Simulation summary

* δ-tungsten mononitride, substitutional Ru impurity at the W site, 1 in 18: GGA-PBEsol substitution energy 0.2 eV